Simulation summary

Formula; System; Theory; Remark; sum of the lowest formation energy and the long-range migration barrier, charge +1 [eV]
interstitial hydrogen in amorphous indium gallium zinc oxide (In:Ga:Zn = 4:2:3); simulation cell of 168 atoms, sample ID 1, Fermi level at the conduction band bottom, energies vs. ½H2; r²SCAN; "a learned potential made the glass; the activation energy is too high, to judge by measurements"; 0.07
interstitial hydrogen in amorphous indium gallium zinc oxide (In:Ga:Zn = 10:1:1); simulation cell of 177 atoms, sample ID 2, Fermi level at the conduction band bottom, energies vs. ½H2; HSE06 (relaxed in HSE06); "a learned potential made the glass; the activation energy is too high, to judge by measurements"; -0.27
interstitial hydrogen in low-density amorphous InGaZnO4 (5.24 g/cm³); mean across samples, E_F at CBM, reservoir ½H2; HSE; "a learned potential made the glass; the activation energy is too high, to judge by measurements"; 0.34
interstitial hydrogen in amorphous indium tungsten zinc oxide (In:W:Zn = 3:1:2); simulation cell of 155 atoms, sample ID 2, Fermi level at the conduction band bottom, energies vs. ½H2; HSE; "a learned potential made the glass; the activation energy is too high, to judge by measurements on In-Ga-Zn oxides"; 0.62
interstitial hydrogen in amorphous indium gallium magnesium oxide (In:Ga:Mg = 1:1:1); mean across samples, E_F at CBM, reservoir ½H2; HSE; "a learned potential made the glass; the activation energy is too high, to judge by measurements on In-Ga-Zn oxides"; 0.71
interstitial H in amorphous In-Al-Zn oxide (In:Al:Zn = 3:1:2); 154-atom sample no. 3, Fermi level at the conduction band minimum, against ½H2; HSE; "a learned potential made the glass; the activation energy is too high, to judge by measurements on In-Ga-Zn oxides"; 0.28
interstitial H in amorphous In2O3 (in cells of 150 atoms); 150-atom sample no. 1, Fermi level at the conduction band minimum, against ½H2; HISS; "a learned potential made the glass; the activation energy is too high, to judge by measurements on In-Ga-Zn oxides"; -0.15
interstitial hydrogen in amorphous indium silicon zinc oxide (In:Si:Zn = 3:1:2); simulation cell of 145 atoms, sample ID 2, Fermi level at the conduction band bottom, energies vs. ½H2; HISS; "a learned potential made the glass; the activation energy is too high, to judge by measurements on In-Ga-Zn oxides"; 0.80
interstitial H in amorphous In-Zn oxide (In:Zn = 5:1); 174-atom sample no. 5, Fermi level at the conduction band minimum, against ½H2; HSE; "a learned potential made the glass; the activation energy is too high, to judge by measurements"; -0.30
H interstitial in an amorphous In-Ti mixed oxide (In:Ti = 5:1 by moles of metal); simulation cell of 155 atoms, sample ID 4, Fermi level at the conduction band bottom, energies vs. ½H2; DD-PBE0; "a learned potential made the glass; the activation energy is too high, to judge by measurements on In-Ga-Zn oxides"; 0.62